DFT results

hybrid DFT (HSE06) run on an N vacancy with added H near the interface of SiO2 on the polar faces of GaN, 1.3 Å into the GaN from interface 1, the Ga face, (0001), of GaN against SiO2 (remark: one site in one model; the defect moves or rebonds away from this site; includes a wider rearrangement of the stack; an unsure charge correction; the passivant doesn't stay bonded at the defect; its depth differs with its charge; not checked against measurements) finished: H passivation (binding) energy vs. interstitial H at 4.8 Å depth in GaN, E_F − E_VBM = 0 in GaN, positive if bound = 0.23 eV